First-principles data

With r2SCAN molecular dynamics, we obtain for the recoil ejection of Mo from the surface of initially bare Mo(100), then modified (added S: 2.5 per nm²) (kick along the outward normal to the Mo atom, which has 9 Mo-Mo and 1 Mo-S bonds to the surface and lies 0.98 Å below the highest atom, 0.79 nm² cell at 0 K) (remark: not checked against measurements) a residual outward Ek of escaped Mo (est., E_recoil = 7.046 eV) of 0.24 eV and a residual outward Ek of escaped Mo (est., E_recoil = 9.502 eV) of 2.76 eV.